Simulation summary

With HSE06, we obtain for Mn on Ga's site next to a vacancy of N in wurtzite GaN (P63mc) (charge 0, spin 5/2, about Cs symmetry, nucleus: Ga with 4 N at 1.91 to 1.95 Å, 3.16 Å from the atom with the most spin) (remark: the isotropic part lacks core polarization) a ⁶⁹Ga principal hyperfine coupling constant (smallest in magnitude) of 9.08 MHz, an intermediate-magnitude principal value of the ⁶⁹Ga hyperfine tensor of 9.76 MHz and a largest-magnitude principal value of the ⁶⁹Ga hyperfine tensor of 11.4 MHz.